Computed values

## HfSSe, sheet, +0.8% uniaxial strain along a shortest lattice vector
MACE-MPA-0 (machine-learned potential) results
strain energy: 0.540 meV/atom
2D uniaxial stress σ (positive in tension): 0.533 N/m

## cubic perovskite CsHgF3 (Pm-3m), +2% biaxial strain in the (001) plane
PET-MAD-S 1.6 (machine-learned potential) results
strain energy: 4.286 meV/atom
mean in-plane stress σ∥ (positive = tensile): 1.736 GPa

## TiWO5 (Amm2), biaxial ε∥ = -3%, (100) plane
PET-OMat-S (machine-learned potential) results
strain energy: 38.76 meV/atom
mean in-plane stress σ∥ (positive = tensile): -16.66 GPa

## WMo3S6Te2 (Imm2), +1.5% biaxial strain in the (010) plane
PET-OMAD-S+D3(BJ) (machine-learned potential) results
strain energy: 6.559 meV/atom
mean in-plane stress σ∥ (positive = tensile): 3.678 GPa